{"compound": "fluorinated wurtzite ZnO(10-10), with 11.9 F per nm²", "system": "surface Zn atom (bonded to 2 F and O, and to S of the adsorbate; 0.2 Å below the adsorbate-free surface's top heavy atom) beside intact adsorbed EtSH, coverage 0.75 per nm²", "method": "PBEsol ΔSCF on r2SCAN+rVV10 geometries", "remark": "its lab check passed, but had no case like this; the surface is metastable, as it has a lower form; its calibration, in a metal, may not carry over; a bond of the surface opens", "core-level Zn 2p3/2 binding energy (from the vacuum level of the adsorbate-free surface, calibrated to one measured line) [eV]": 1028.53}